Computed values

When gold at an interstitial site (Au_i) in HfO2 (hafnium oxide) (space group Pca21) is calculated with r²SCAN with HSE06 band edges (remark: a lower state may be missing; spin-orbit coupling matters here, and is left out; less sure for a partly filled d or f shell; the carriers may be the host's own; the host's gap may be too narrow), the transition level (3+/1+) above Ev is 1.63 eV, the transition level (3+/1+) below Ec is 4.46 eV, the transition level (1+/1−) above Ev is 3.30 eV and the transition level (1+/1−) below Ec is 2.78 eV.